| Formula | System | Functional | Remark | Result |
|---|---|---|---|---|
| amorphous HfO2 with 6.7 OH per nm² | reaction O-H* + MoF6 → O-MoF5* + HF (with that O pulled off the surface), 1.19 nm² cell | r²SCAN+rVV10 | this method missed its lab check on barriers; a higher saddle may lie on the way; a lower path may exist; one patch of a glass that a learned potential made; other bonds change too | apparent activation energy relative to the separated reactants -1.55 eV |
| a-Al2O3 (7.2 OH/nm²) | reaction Mo(CO)6 → Mo(CO)5* + CO at a full inhibitor layer of trichloro(propyl)silane (bound by Si(nPr)Cl3 + H* → SiC3H7Cl2* + HCl; 2.7 per nm²), 1.11 nm² of surface per supercell | optB88-vdW//r²SCAN+rVV10 | not checked against measurements; a higher saddle may lie on the way; one patch of a glass that a learned potential made; the slab has a lower form | apparent activation energy relative to the separated reactants 2.48 eV; Ea from the adsorbed state 3.44 eV |
| bare (0001) face of ruthenium | reaction [C4H10O3P]H* + Hf(NEtMe)4 → [C4H10O3P]Hf(NEtMe)3* + HNEtMe (Hf(NEtMe)4 = tetrakis(ethylmethylamido)hafnium) at a full inhibitor layer of butylphosphonic acid (bound by BuPO3H2 → PC4H10O3* + ½ H2; 5.7 per nm²), less one molecule per cell,, 1.57 nm² of surface per supercell | optB88-vdW//r²SCAN+rVV10 | not checked against measurements; a higher saddle may lie on the way; from a constrained structure, not a true saddle; the reference layer relaxed to a lower form | apparent activation energy relative to the separated reactants 1.11 eV; Ea from the adsorbed state 2.06 eV |
| bare Mo(110) | reaction Mo(PhEt)2 → Mo(PhEt)* + PhEt* (Mo(PhEt)2 = bis(ethylbenzene)molybdenum) at a full inhibitor layer of pyridine (bound by pyridine → C5H4N* + ½ H2; 4.6 per nm²), 1.54 nm² cell | r²SCAN+rVV10 | not checked against measurements; a structure isn't fully relaxed; a surface atom is drawn up, over an unknown barrier; from a constrained structure, not a true saddle | apparent activation energy relative to the separated reactants 6.41 eV; Ea from the adsorbed state 7.21 eV; shift of the transition-state energy by the inhibitor, inhibited less uninhibited surface, each at its best site 9.67 eV |
| amorphous SiO2 with 4.1 OH per nm² | reaction O-H* + HfCl4 → O-HfCl3* + HCl at a full inhibitor layer of HCOOH (bound by HCOOH + OH* → CHO2* + H2O; 4.1 per nm²), less one molecule per cell,, 1.45 nm² cell | optB88-vdW//r²SCAN+rVV10 | not checked against measurements; one patch of a glass that a learned potential made; the slab has a lower form | apparent activation energy relative to the separated reactants -0.50 eV; Ea from the adsorbed state 0.55 eV; shift of the transition-state energy by the inhibitor, inhibited less uninhibited surface, each at its best site 0.19 eV; ΔEr for forming the adsorbed products from the non-interacting reactants -0.81 eV; reaction energy from the separated reactants to the separated products -0.40 eV |
| bare (110) face of tungsten | reaction Hf(NMe2)4 → C8H23HfN4* + H* (by C-H scission; Hf(NMe2)4 = tetrakis(dimethylamido)hafnium) at a full inhibitor layer of 2,2,6,6-tetramethyl-3,5-heptanedione (enol) (bound by Hthd → C11H19O2* + ½ H2; 1.3 per nm²), 1.48 nm² of surface per supercell | rev-vdW-DF2//r²SCAN+rVV10 | not checked against measurements | apparent activation energy relative to the separated reactants 0.35 eV; Ea from the adsorbed state 1.06 eV; shift of the transition-state energy by the inhibitor, inhibited less uninhibited surface, each at its best site 3.39 eV |
| organosilicate glass (SiCOH) with one methyl group to three Si (modelled as Si30C10O55H30) | reaction Si-CH3 + HCl → Si-Cl + CH4 of one molecule with one Si-CH3 bond, lowest found in a search over such bonds | rev-vdW-DF2 on r²SCAN+rVV10 geometries | barely checked against measurements; the glass is a bond-switching model; probably about 0.2 eV too low, to judge by coupled cluster on molecules | transition-state energy relative to the gas-phase molecule and pristine glass 1.47 eV |
| hydroxylated (-111) surface of monoclinic ZrO2, with 4.5 bridging OH groups per nm² | reaction Ru(tmm)(CO)3 → Ru(tmm)(CO)2* + CO (Ru(tmm)(CO)3 = tricarbonyl(trimethylenemethane)ruthenium) at a full inhibitor layer of bis(dimethylamino)dimethylsilane (bound by SiMe2(NMe2)2 + H* → SiC4H12N* + C2H7N; 2.3 per nm²), 1.33 nm² of surface per supercell | rev-vdW-DF2//r²SCAN+rVV10 | not checked against measurements; from a constrained structure, not a true saddle; the reference layer relaxed to a lower form | apparent activation energy relative to the separated reactants 5.63 eV; Ea from the adsorbed state 5.95 eV; shift of the transition-state energy by the inhibitor, inhibited less uninhibited surface, each at its best site 4.70 eV |
| clean Si(001)-2×1 | reaction AsH3(g) → AsH2* + H* (dissociative adsorption; AsH2 goes to the Si atom and H to the P atom) at the two atoms of one dimer (bare Si and bare P), 2.36 nm² cell | rev-vdW-DF2//r²SCAN+rVV10 | r2SCAN+rVV10 missed its lab check on barriers | TS energy vs. separated reactants 0.04 eV; reverse barrier 1.59 eV |
| phosphosilicate glass with one P to eight Si (modelled as Si32P4O74) | reaction Si-O + HCl → Si-Cl + H-O of one molecule with one Si-O bond, at one 1.63 Å bond picked as typical, with the attacked Si bonded to 4 O, and the leaving O to 2 Si at an angle of 156° to the bond | r²SCAN+rVV10 | barely checked against measurements; the glass is a bond-switching model; probably about 0.2 eV too low, to judge by coupled cluster on molecules; the highest of 3 saddles; a higher saddle may lie on the way | transition-state energy relative to the gas-phase molecule and pristine glass 1.79 eV; ΔE‡ relative to the molecule's lowest minimum beside the bond 2.26 eV |
| amorphous Si3N4 with 4.3 NH2 and 4.3 NH per nm² | reaction N-H* + EtI → N-C2H5* + HI (EtI = iodoethane), 1.16 nm² cell | ωB97M-V//r²SCAN+rVV10 with a CCSD(T) cluster correction | r2SCAN+rVV10 missed its lab check on barriers; its edge-sharing tetrahedra may be unusually reactive; one patch of a glass that a learned potential made; the slab has a lower form | apparent activation energy relative to the separated reactants 0.87 eV |
| organosilicate glass (SiCOH) with CH3/Si = 1 (Si22C22O33H66 model) | reaction Si-O + H2O → Si-OH + H-O of one molecule with one Si-O bond, a single typical 1.62 Å bond between the attacked Si (bound to 3 O, 1 C) and the leaving O (bound to 2 Si, bond angle 168°) | r²SCAN+rVV10 | barely checked against measurements; the glass is a bond-switching model; probably about 0.2 eV too low, to judge by coupled cluster on molecules | transition-state energy relative to the gas-phase molecule and pristine glass 1.16 eV; ΔE‡ relative to the molecule's lowest minimum beside the bond 1.46 eV |
| clean C54-TiSi2(001) surface | reaction Hf(NMe2)4 → Hf(NMe2)3* + NMe2* (Hf(NMe2)4 = tetrakis(dimethylamido)hafnium) at a full inhibitor layer of aniline (bound by aniline → C6H6N* + H*; 4.5 per nm²), less one molecule per cell,, 1.57 nm² of surface per supercell | rev-vdW-DF2//r²SCAN+rVV10 | not checked against measurements; other bonds change too; the slab has a lower form | apparent activation energy relative to the separated reactants 1.02 eV; Ea from the adsorbed state 1.81 eV; shift of the transition-state energy by the inhibitor, inhibited less uninhibited surface, each at its best site 3.64 eV; ΔEr for forming the adsorbed products from the non-interacting reactants 0.20 eV |
| amorphous WO3 with 4.1 OH per nm² (a model of tungsten's native oxide) | reaction O-[C3H9Si]* + HfCl4 → O-HfCl3* + [C3H9Si]Cl at a full inhibitor layer of (dimethylamino)trimethylsilane (bound by SiMe3(NMe2) + H* → SiC3H9* + C2H7N; 2.7 per nm²), 1.46 nm² cell | optB88-vdW//r²SCAN+rVV10 | not checked against measurements; from a constrained structure, not a true saddle; one patch of a glass that a learned potential made | apparent activation energy relative to the separated reactants 1.64 eV; Ea from the adsorbed state 2.18 eV |
| OH-covered Cu2O(100) (5.6 bridging OH per nm²), a model for native Cu oxide | reaction O-[C4H12NSi]* + Hf(NMe2)4 → O-Hf(NMe2)3* + [C4H12NSi]NMe2 (Hf(NMe2)4 = tetrakis(dimethylamido)hafnium) at a full inhibitor layer of bis(dimethylamino)dimethylsilane (bound by SiMe2(NMe2)2 + H* → SiC4H12N* + C2H7N; 1.4 per nm²), 1.43 nm² of surface per supercell | optB88-vdW//r²SCAN+rVV10 | not checked against measurements; a higher saddle may lie on the way; an unconfirmed saddle; other bonds change too | apparent activation energy relative to the separated reactants 0.57 eV; Ea from the adsorbed state 1.70 eV |
| bare (111) face of copper | reaction Hf(NMe2)4 → C8H23HfN4* + H* (by C-H scission; Hf(NMe2)4 = tetrakis(dimethylamido)hafnium) at a full inhibitor layer of butylamine (bound by BuNH2 → C4H10N* + ½ H2; 6.1 per nm²), less one molecule per cell,, 1.48 nm² of surface per supercell | rev-vdW-DF2//r²SCAN+rVV10 | not checked against measurements | apparent activation energy relative to the separated reactants 2.27 eV; Ea from the adsorbed state 2.80 eV |
| bare (010) surface plane of NiSi (Pnma indexing, shortest cell edge along b) | reaction HfCl4 → HfCl3* + Cl* at a full inhibitor layer of aniline (bound by aniline → C6H6N* + H*; 2.7 per nm²), less one molecule per cell,, 1.13 nm² of surface per supercell | optB88-vdW//r²SCAN+rVV10 | not checked against measurements; other bonds change too; the slab has a lower form | apparent activation energy relative to the separated reactants -1.07 eV; Ea from the adsorbed state 0.29 eV; shift of the transition-state energy by the inhibitor, inhibited less uninhibited surface, each at its best site 0.19 eV; ΔEr for forming the adsorbed products from the non-interacting reactants -1.03 eV |
| amorphous SiC:H with a hydrogen content of 42 at.% (simulation cell Si40C44H60) | reaction Si-H + HF → Si-F + H2 of one molecule with one Si-H bond, one bond (r = 1.49 Å) selected for low ETS, attacked Si with r(Si–H) = 1.49 Å and r(Si–C) = 1.85/1.93/1.97 Å, leaving H CN = 1 (Si) | rev-vdW-DF2 on r²SCAN+rVV10 geometries | barely checked against measurements; the glass is a bond-switching model; probably about 0.2 eV too low, to judge by coupled cluster on molecules | transition-state energy relative to the gas-phase molecule and pristine glass 0.83 eV; ΔE‡ relative to the molecule's lowest minimum beside the bond 1.10 eV |
| bare TiN(100) surface | reaction MoCl5 → MoCl4* + Cl* at a full inhibitor layer of trichloro(propyl)silane (bound by Si(nPr)Cl3 → SiC3H7Cl2* + Cl*; 1.7 per nm²), less one molecule per cell,, 1.78 nm² of surface per supercell | rev-vdW-DF2//r²SCAN+rVV10 | not checked against measurements; an unconfirmed saddle; its electronic state is in doubt | apparent activation energy relative to the separated reactants -4.11 eV; Ea from the adsorbed state 0.92 eV; shift of the transition-state energy by the inhibitor, inhibited less uninhibited surface, each at its best site 0.71 eV |
| NH2/NH3-terminated AlN(0001), with NH2 on 3/4 and NH3 on 1/4 of the topmost Al atoms | reaction N-H* + MoOF4 → N-MoF4(OH)*, 1.00 nm² of surface per supercell | ωB97M-V//r²SCAN+rVV10 | r2SCAN+rVV10 missed its lab check on barriers; a lower path may exist; other bonds change too; the polar slab has an unscreened field | apparent activation energy relative to the separated reactants -0.01 eV |
| bare (111) face of platinum | reaction MoCl5 → MoCl4* + Cl* at a full inhibitor layer of ethanol (bound by EtOH → C2H5O* + ½ H2; 4.2 per nm²), 1.67 nm² of surface per supercell | r²SCAN+rVV10 | not checked against measurements; from a constrained structure, not a true saddle; the reference layer relaxed to a lower form | apparent activation energy relative to the separated reactants -1.05 eV; Ea from the adsorbed state 0.45 eV; shift of the transition-state energy by the inhibitor, inhibited less uninhibited surface, each at its best site 2.06 eV |
| mono-Cl-terminated Si(100)-(2×1) (one Cl bonded to each dimer atom) | etch step (*Ge)2SiCl2 + Cl(g) → (*Ge)SiCl3 + *Ge• (Cl• breaking the Si-Ge back bond, from the Si side; once the site has reacted with 1 Cl2; Ge in place of two of the site's Si neighbours), periodic surface cell, 1.18 nm² in area | r²SCAN+rVV10 | this method missed its lab check on barriers; includes the strain of a crowded layer; semilocal DFT tends to lower or remove radicals' barriers; the path was followed in a higher electronic state; the saddle may be that of another motion; without the halogen atom's spin-orbit coupling | ETS relative to the separated reactants -0.32 eV |
| amorphous TiO2 with 4.1 OH per nm² | reaction O-[C4H12NSi]* + MoO2Cl2 → O-MoOCl2(O[C4H12NSi])* at a full inhibitor layer of bis(dimethylamino)dimethylsilane (bound by SiMe2(NMe2)2 + H* → SiC4H12N* + C2H7N; 2.0 per nm²), 1.46 nm² cell | rev-vdW-DF2//r²SCAN+rVV10 | not checked against measurements; one patch of a glass that a learned potential made | apparent activation energy relative to the separated reactants -0.01 eV; Ea from the adsorbed state 0.89 eV; ΔEr for forming the adsorbed products from the non-interacting reactants -0.85 eV |
| a-As2Se3 | reaction As-As + H2O → As-OH + H-As of one molecule with one As-As bond, typical-bond average, N = 3 | r²SCAN on r²SCAN+rVV10 geometries | barely checked against measurements; a learned potential made the glass; probably about 0.2 eV too low, to judge by coupled cluster on molecules; many such bonds gave no path; at some sites the attacked bond doesn't fully break; at some sites a higher saddle may lie on the way | transition-state energy relative to the gas-phase molecule and pristine glass 2.06 eV; ΔE‡ relative to the molecule's lowest minimum beside the bond 2.33 eV |
| hydroxylated ZnO (wurtzite) (0001), 5.6 bridging OH/nm^2 | reaction O-H* + Sn(OMe)4 → O-Sn(OMe)3* + MeOH (first ligand exchange), slab model with a 1.08 nm² lateral cell | HSE06-D3(BJ)//r²SCAN+rVV10 | r2SCAN+rVV10 missed its lab check on barriers; the polar slab has an unscreened field | TS energy vs. separated reactants -2.66 eV; Ea,rev (from adsorbed products) 0.07 eV |
| a-InGaZnO4 with 6.9 OH/nm² | reaction O-H* + HfCl4 → O-HfCl3* + HCl (first ligand exchange), slab model with a 1.16 nm² lateral cell | ωB97M-V//r²SCAN+rVV10 | r2SCAN+rVV10 missed its lab check on barriers; one patch of a glass that a learned potential made | TS energy vs. separated reactants -1.53 eV; Ea,rev (from adsorbed products) 0.41 eV |
| native cobalt oxide, modelled as wurtzite CoO(0001) with 5.7 bridging OH/nm² | reaction Ru(EtCp)2 → C14H17Ru* + H* (by C-H scission, and then H2O leaves to the gas; Ru(EtCp)2 = bis(ethylcyclopentadienyl)ruthenium) at a full inhibitor layer of aniline (bound by aniline + OH* → C6H6N* + H2O; 3.6 per nm²), less one molecule per cell,, 1.40 nm² of surface per supercell | r²SCAN+rVV10 | not checked against measurements; an unconfirmed saddle; the reference layer relaxed to a lower form | apparent activation energy relative to the separated reactants 0.86 eV; Ea from the adsorbed state 1.95 eV; shift of the transition-state energy by the inhibitor, inhibited less uninhibited surface, each at its best site 0.76 eV |